{"formula": "missing germanium atom near the interface of pseudomorphic Si0.5Ge0.5 on Si(001)", "case": "in the Si0.5Ge0.5, 3.5 Å away from interface 1, site bonded to 2 germanium and 2 silicon atoms", "xc": "r²SCAN", "remark": "one site in one model; a nearby site is lower; a lower state of another sort isn't counted; the same calculation in HSE06 missed its lab check", "transition level above valence band of Si0.5Ge0.5 (0/-1) [eV]": 0.10}
{"formula": "O vacancy in the near-interface region of SiO2 on strained Si0.5Ge0.5(001) (matched to Si)", "case": "within a-SiO2, 4.5 Å beyond interface 2, first shell of 2 Si", "xc": "r²SCAN", "remark": "one site in one model; one charge is only metastable; not converged with the cell's size; the same calculation in HSE06 missed its lab check", "transition level above valence band of Si0.5Ge0.5 (+2/+1) [eV]": -0.70, "transition level above valence band of Si0.5Ge0.5 (+2/0) [eV]": -1.62}